First-principles data

When the Mg–F complex (Mg_Si–Fᵢ) in 4H-SiC (global-minimum configuration found for each charge state) is calculated with DD-r2SCAN (remark: not checked against measurements), the lowest principal value of the elastic dipole (positive if it expands the crystal) (charge -1, Fermi level at the valence band top) is 17.9 eV, the middle principal value of the elastic dipole (positive if it expands the crystal) (charge -1, Fermi level at the valence band top) is 18.3 eV and the highest principal value of the elastic dipole (positive if it expands the crystal) (charge -1, Fermi level at the valence band top) is 33.9 eV.

We ran r²SCAN on N on O's site next to Sr on Hf's site in monoclinic HfO2 (space group P21/c) (in its lowest form at each charge) (remark: not checked against measurements) and found that its lowest principal value of the elastic dipole (positive if it expands the crystal) (charge +3, Fermi level at the valence band top) is 10.3 eV, its middle principal value of the elastic dipole (positive if it expands the crystal) (charge +3, Fermi level at the valence band top) is 21.6 eV and its highest principal value of the elastic dipole (positive if it expands the crystal) (charge +3, Fermi level at the valence band top) is 26.6 eV.